Computed values

| formula | system | functional | remark | result |
|---|---|---|---|---|
| Ta(NMe2)5 adsorbed on α-cristobalite SiO2(101) with 2.4 OSiMe3 and 2.4 OH per nm² | coverage 0.61 per nm², intact | r2SCAN+rVV10 | one of several forms of this termination | deformation energy of the surface 0.08 eV; deformation energy of the adsorbate 0.06 eV; interaction energy of the deformed adsorbate and surface -0.81 eV; nonlocal dispersion term of the adsorption energy -0.66 eV |
| Zr(NMe2)4 adsorbed on Si(100)-(2×1), with one H on each dimer atom | coverage 0.85 per nm², intact | r2SCAN+rVV10 | - | deformation energy of the surface 0.01 eV; deformation energy of the adsorbate 0.02 eV; interaction energy of the deformed adsorbate and surface -0.67 eV; nonlocal dispersion term of the adsorption energy -0.52 eV |
| Co(0001) with adsorbed TiCl₄ and no other surface species or termination layer | intact molecule, surface coverage 1.19 nm^-2 | r2SCAN+rVV10 | - | deformation energy of the surface 0.34 eV; deformation energy of the adsorbate 3.33 eV; interaction energy of the deformed adsorbate and surface -6.36 eV; nonlocal dispersion term of the adsorption energy -0.78 eV; zero-point energy change on adsorption 0.00 eV; highest harmonic wavenumber of the adsorbate 338 cm-1 |
| TMSCl adsorbed on the clean Al(111) surface | intact molecule, surface coverage 0.91 nm^-2 | r2SCAN+rVV10 | - | deformation energy of the surface 0.00 eV; deformation energy of the adsorbate 0.00 eV; interaction energy of the deformed adsorbate and surface -0.38 eV; nonlocal dispersion term of the adsorption energy -0.25 eV |
| GaMe3 adsorbed on hydroxylated anatase TiO2(001), with 4.7 terminal OH per nm² | intact molecule, surface coverage 0.78 nm^-2 | r2SCAN+rVV10 | the real surface's reconstruction is left out | deformation energy of the surface 0.18 eV; deformation energy of the adsorbate 0.19 eV; interaction energy of the deformed adsorbate and surface -1.31 eV; nonlocal dispersion term of the adsorption energy -0.29 eV |
| C₂H₂ adsorbate on a fluorinated α-Al₂O₃(0001) slab, 15.3 bridging F atoms/nm² | intact molecule, surface coverage 0.73 nm^-2 | r2SCAN+rVV10 | - | deformation energy of the surface 0.00 eV; deformation energy of the adsorbate 0.00 eV; interaction energy of the deformed adsorbate and surface -0.15 eV; nonlocal dispersion term of the adsorption energy -0.10 eV; zero-point energy change on adsorption 0.01 eV; highest harmonic wavenumber of the adsorbate 3511 cm-1 |
| SiH3(NMe2) adsorbed on Mo(110), with half a layer of O in threefold hollows (2×1) | coverage 0.89 per nm², intact | r2SCAN+rVV10 | at best metastable, as a reacted form is lower in r2SCAN+rVV10 | deformation energy of the surface 0.09 eV; deformation energy of the adsorbate 0.24 eV; interaction energy of the deformed adsorbate and surface -1.34 eV; nonlocal dispersion term of the adsorption energy -0.43 eV |
| BuSH adsorbed on TiN(111), with a full layer of NH in the places of the next N | coverage 1.08 per nm², intact | r2SCAN+rVV10 | an idealized termination | deformation energy of the surface 0.03 eV; deformation energy of the adsorbate 0.01 eV; interaction energy of the deformed adsorbate and surface -0.64 eV; nonlocal dispersion term of the adsorption energy -0.40 eV |
| CH3 adsorbed on bare cubic TaN(100), distorted | coverage 0.65 per nm², intact | r2SCAN+rVV10 | the thin slab distorts; the surface is metastable, as it has a lower form | deformation energy of the surface 0.41 eV; deformation energy of the adsorbate 0.42 eV; interaction energy of the deformed adsorbate and surface -3.38 eV; nonlocal dispersion term of the adsorption energy -0.15 eV; zero-point energy change on adsorption 0.13 eV; highest harmonic wavenumber of the adsorbate 3057 cm-1 |
| H₂Se/a-HfO₂ with 6.7 surface OH groups per nm² | intact molecule, surface coverage 0.84 nm^-2 | r2SCAN+rVV10 | one small patch, and a learned potential made the glass | deformation energy of the surface 0.09 eV; deformation energy of the adsorbate 0.00 eV; interaction energy of the deformed adsorbate and surface -0.72 eV; nonlocal dispersion term of the adsorption energy -0.25 eV; zero-point energy change on adsorption 0.06 eV; highest harmonic wavenumber of the adsorbate 2396 cm-1 |
| SiH₄ on clean α-MoO₃(010) | intact molecule, surface coverage 0.77 nm^-2 | r2SCAN+rVV10 | at best metastable, as a reacted form is lower in r2SCAN+rVV10 | deformation energy of the surface 0.01 eV; deformation energy of the adsorbate 0.00 eV; interaction energy of the deformed adsorbate and surface -0.21 eV; nonlocal dispersion term of the adsorption energy -0.14 eV; zero-point energy change on adsorption 0.04 eV; highest harmonic wavenumber of the adsorbate 2250 cm-1 |
| Hf(NMe2)4 adsorbed on a free monolayer of MoS2, with one top S in 16 missing | intact molecule, surface coverage 0.72 nm^-2 | r2SCAN+rVV10 | the gap nearly closes, so it's sensitive to the cell and method | deformation energy of the surface 0.00 eV; deformation energy of the adsorbate 0.17 eV; interaction energy of the deformed adsorbate and surface -1.00 eV; nonlocal dispersion term of the adsorption energy -0.73 eV |
| pyrrole adsorbed on bare Cu2O(111) | intact molecule, surface coverage 0.81 nm^-2 | r2SCAN+rVV10 | the surface is metastable, as it has a lower form | deformation energy of the surface 0.46 eV; deformation energy of the adsorbate 0.17 eV; interaction energy of the deformed adsorbate and surface -2.33 eV; nonlocal dispersion term of the adsorption energy -0.36 eV |
| Ru(EtCp)2 adsorbed on diamond(100)-(2×1), with one H on each dimer atom | intact molecule, surface coverage 0.99 nm^-2 | r2SCAN+rVV10 | - | deformation energy of the surface 0.00 eV; deformation energy of the adsorbate 0.01 eV; interaction energy of the deformed adsorbate and surface -0.74 eV; nonlocal dispersion term of the adsorption energy -0.66 eV |
| HF/NiSi(010), clean surface, Pnma setting (b shortest) | intact molecule, surface coverage 0.89 nm^-2 | r2SCAN+rVV10 | the thin slab distorts; the surface is metastable, as it has a lower form; at best metastable, as a reacted form is lower in r2SCAN+rVV10 | deformation energy of the surface 0.02 eV; deformation energy of the adsorbate 0.02 eV; interaction energy of the deformed adsorbate and surface -0.40 eV; nonlocal dispersion term of the adsorption energy -0.09 eV; zero-point energy change on adsorption 0.04 eV; highest harmonic wavenumber of the adsorbate 3527 cm-1 |
| SiHMe3 adsorbed on amorphous InGaZnO4 with 6.9 OH per nm² | coverage 0.86 per nm², intact | r2SCAN+rVV10 | one small patch, and a learned potential made the glass; the surface is metastable, as it has a lower form | deformation energy of the surface 0.03 eV; deformation energy of the adsorbate 0.01 eV; interaction energy of the deformed adsorbate and surface -0.63 eV; nonlocal dispersion term of the adsorption energy -0.29 eV |